| Formula | Space group | Method | L* (CIELAB colour) | CIELAB a* | CIELAB b* | Colour coordinate C* (CIELAB) |
|---|---|---|---|---|---|---|
| NbZn15 | P-6m2, hexagonal | r2SCAN | 86 | 0.00 | -3 | 3 |
| Nd2Bi | I4/mmm, tetragonal | r²SCAN+rVV10 | 71 | -4 | 1 | 4 |
| YAuSi2 | Cmcm, orthorhombic | r2SCAN | 78 | 0.00 | 0.00 | 0.00 |
| ScNi6Ge6 | Immm, orthorhombic | r2SCAN | 76 | -1 | 4 | 4 |
| Ca3PdPt8 | R-3m, rhombohedral | r2SCAN | 83 | -2 | 7 | 7 |
| BaCu6As2 | P4/mmm | r2SCAN | 74 | -3 | 7 | 7 |
| HfRhPtAu | I-4m2, tetragonal | r2SCAN | 75 | 3 | -6 | 7 |
| LaRu4P12 | Im-3 | r2SCAN | 73 | -1 | -1 | 1 |
| W3Rh3Pt2 | Pmmm, orthorhombic | r2SCAN | 85 | 0.00 | 2 | 2 |
| BiHfSe | P3m1, trigonal | r²SCAN+rVV10 | 76 | -1 | 10 | 10 |
| Ca2Pt2Si3 | Cmcm, orthorhombic | r2SCAN | 71 | -1 | -1 | 1 |
| VRhIr2 | Cmcm, orthorhombic | r2SCAN | 86 | -1 | -2 | 2 |
| TiRhPtSn | I-4m2, tetragonal | r2SCAN | 78 | -3 | 2 | 3 |
| Mg3PdZn | C2/m, monoclinic | r2SCAN | 91 | -2 | 3 | 4 |
| YCu11Si | C2/m, monoclinic | r2SCAN | 83 | 3 | 4 | 5 |
| Ti3WIr2 | P4/mmm, tetragonal | r2SCAN | 80 | 2 | 3 | 4 |